Simulation summary

## In₂Ga₂AlAs₅ (space group R3m), (0001) in-plane biaxial strain of +3%
PBEsol results
out-of-plane strain normal to (0001): -1.574 %

## Ba₂LaTaO₆ (space group R3̄), (0001) in-plane biaxial strain of +3%
PBE results
out-of-plane strain normal to (0001): -2.419 %

## Cd₂Mg₆S₅Se₃ (space group P3m1), (0001) in-plane biaxial strain of -1.5%
PBEsol results
out-of-plane strain normal to (0001): 1.364 %

## Ga₅AlN₅P (space group P3m1), (0001) in-plane biaxial strain of +3%
PBE results
out-of-plane strain normal to (0001): -1.412 %

## V₂RuCoSi₂ (space group R3̄m), (0001) in-plane biaxial strain of -1.5%
PBEsol results
out-of-plane strain normal to (0001): 1.763 %

## GaAl₄As₅ (space group R3m), (0001) in-plane biaxial strain of +2.4%
PBE results
out-of-plane strain normal to (0001): -1.086 %

## MgZnO₂ (space group P3m1), (0001) in-plane biaxial strain of -3.6%
PBEsol results
out-of-plane strain normal to (0001): 2.695 %

## HfNb₄C₂N₃ (space group R3m), (0001) in-plane biaxial strain of -0.8%
PBEsol results
out-of-plane strain normal to (0001): 0.715 %